According to transition-state theory on optB88-vdW//r2SCAN+rVV10 (no better than guessing on published processes), the initial uptake of HfCl4 after the inhibitor acetic acid (100 Pa; a full layer wherever it stays) on clean Mo(110) compared with amorphous SiO2 with an OH density of 4.1 nm⁻² (precursor at 10 Pa) (remark: r2SCAN+rVV10 missed its lab check on sticking probabilities; first steps on ideal surfaces, not a film's selectivity; one patch of a glass that a learned potential made; the limits are for a further step that takes 1 s or no time; the slab has a lower form; this approach missed its lab check on selectivity; uptake on SiO2 may be too low) has a lower limit of log10 of the uptake rate on Mo(110) over that on SiO2 (150 °C) of 0.0 and a upper limit of log10 of the uptake rate on Mo(110) over that on SiO2 (150 °C) of 2.3.